When an O vacancy near the interface of monoclinic HfO2(001) on amorphous SiO2 (2.0 Å into the amorphous SiO2 from interface 1, at a site bonded to 2 Si) is calculated with HISS (remark: one site in one model; a metastable level in HSE06; the same calculation in HSE06 missed its lab check), the transition level above valence band of monoclinic HfO2 (+2/+1) is 4.94 eV.